Ir interstitial in a-Hf2Si2O5N2, charge state 0, averaged over cells
functional: HSE06 on r²SCAN geometries
remark: not checked against measurements; a learned potential made the glass
Em for migration 10 Å away from the lowest-energy site: 3.17 eV

tantalum diboride [P6/mmm], point defect Nb_Ta
functional: PBEsol on r²SCAN geometries
remark: not checked against measurements
Nb impurity formation energy, referenced to bulk Nb and bulk Ta: -0.26 eV

zinc-blende indium phosphide [F-43m], point defect In_i, total magnetic moment 1 μB for q = +2 and 0 μB for q = +1
functional: HISS
remark: such values missed their lab check
classical (Franck-Condon) emission energy for radiative electron capture at charge +2: 0.47 eV
vertical excitation energy from the defect level to the CBM, initial charge state +1: 0.90 eV
vertical optical emission energy, defect to valence band, charge +1 before capture: 0.83 eV
Franck-Condon photoionization energy for hole release from charge +2: 1.26 eV

amorphous In-Ga-Zn oxide (In:Ga:Zn = 5:1:3), O atom (bonded to 3 In and 1 Zn; 3.19 Å from the defect) at an O vacancy with one H 3.7 Å away (charge +1; as H on metal; the missing O was bonded to 3 In and 1 Zn; the metals nearest to the vacant site are Zn at 1.6 Å, In at 2.1 Å, In at 2.6 Å, Zn at 3.0 Å and In at 3.0 Å)
functional: LAK on r²SCAN geometries
remark: such values missed their lab check; a learned potential made the glass
¹⁷O C_Q: 1.76 MHz

elementary step Al(CH3CH(CH2)CH3)3* + RuCl4* → Al(CH3CH(CH2)CH3)3Cl* + RuCl3* over RuAl(100) with Al termination
functional: harmonic transition-state theory on optB88-vdW//rev-vdW-DF2
remark: the same calculation in rev-vdW-DF2 missed its lab check on barriers; a bond is so stretched that an adsorbate may be little more than its pieces; further bonds break past the saddle
log10 of the reverse reaction rate per site in s⁻¹ at unit coverages and 300 °C: 5.4

OH-terminated α-Al2O3(0001) with 15.3 bridging OH nm⁻², band of the Ti-O stretch of O bonded to two Al and Ti (mixed with the Al-O stretch of O bonded to two Al and Ti; one mode per cell) at the reacting site after the step O-SiMe3* + TiCl4 → O-TiCl3* + SiMe3Cl (earlier: SiMe3(NMe2) binds at O-H and loses NMe2 as HNMe2), cell area 1.4 nm²
functional: r²SCAN+rVV10
remark: the product may have lower forms
mean length of the bonds involved in the stretch: 1.819 Å
axial component of the bond's Cartesian interatomic force constant: 15.4 eV/Å²
contribution of the assigned motion to the band: 55 %

the gas-phase dissociative electron attachment e⁻ + Hnacnac → CH3NHC(CH2)CHC(CH3)NCH3⁻ + H, parent molecule: N,N'-dimethyl-2,4-pentanediimine (enamine)
functional: CCSD(T)//ωB97X-D3(BJ)
remark: not checked against measurements
reaction threshold energy from thermochemistry at 0 K: 2.43 eV

4H-silicon carbide, (H_i–S_C) defect complex, quasi-cubic C site, spin moment 0 μB in charge state +3 and 1 μB in charge state +2
functional: HSE06
remark: a lower electronic state was found; it has rearranged away from the named sites; one charge is never the lowest (negative U); the pair isn't bound at some charges; one vibration describes it poorly; such values missed their lab check
Huang–Rhys factor for lattice relaxation after the charge-state change +2 → +3, evaluated in charge state +3: 19
1D effective phonon energy ħΩ, charge +3, +3/+2 CCD: 140 meV
1D effective phonon energy ħΩ, charge +2, +3/+2 CCD: 82 meV

unmodified cobalt (0001), ordered monolayer of the phosphonic acid C18H39O3P (R-PO(OH)2 → RPO3* + H2, R = octadecyl), surface density 3.81 molecules per nm², 1 in each cell
functional: BEEF-vdW on rev-vdW-DF2 geometries
remark: not checked against measurements
energy of reaction per attached molecule starting from the unfunctionalised substrate and the gas (negative if downhill): -1.68 eV
surface work function prior to functionalisation: 5.14 eV

perovskite (BaTiO3)_8 cell with La occupying 1 and Na occupying 1 of the Ba positions, minimum-energy configuration among those sampled, fully optimized, Cm symmetry, a ≤ b ≤ c in pseudocubic notation
functional: PBEsol on r²SCAN+rVV10 geometries
remark: not checked against measurements
average a-axis dynamical effective charge of barium: 2.77 e
mean Born effective charge Z*bb of Ba: 2.79 e
Born effective charge along c averaged over all Ba ions: 2.79 e
average a-axis dynamical effective charge of sodium: 1.21 e
mean Born effective charge Z*bb of Na: 1.23 e
Born effective charge along c averaged over all Na ions: 1.23 e

bond-breaking step CH3OH* → CH2OH* + H* on chlorine-precovered molybdenum (110), 5.3 Cl nm⁻², surface cell area 1.12 nm²
functional: harmonic transition-state theory on RPBE//rev-vdW-DF2
remark: the barrier may be too high, as the path starts above the reactants' lowest state
log10 of the forward rate constant in s⁻¹ at 200 °C: 2.3
log10 of the forward rate constant in s⁻¹ at 300 °C: 4.2
log10 of the forward rate constant in s⁻¹ at 400 °C: 5.4

amorphous In-Ga oxide (In:Ga = 1:2), O atom (bonded to 1 In and 2 Ga; 3.62 Å from the defect) at an O vacancy holding two H (charge +2; as one H on metal and a hydroxyl; the missing O was bonded to 1 In and 2 Ga; nearest metals Ga at 1.9 Å, In at 2.2 Å, Ga at 2.5 Å, Ga at 2.8 Å and Ga at 3.6 Å)
functional: HSE06 on r²SCAN geometries
remark: such values missed their lab check; a learned potential made the glass
¹⁷O C_Q: 4.89 MHz